Calculated properties

With HSE06, we obtain for monoclinic Pb<sub>4</sub>Hf<sub>3</sub>TiO<sub>12</sub> in Pm, no. 6 a calculated widest gap near the Fermi level of 4.023 eV and a calculated gap between filled and empty levels of 4.023 eV.
With HSE06, we obtain for cubic CaAg<sub>4</sub>Sb in F-43m, no. 216 a volume of 21.4 Å³/atom.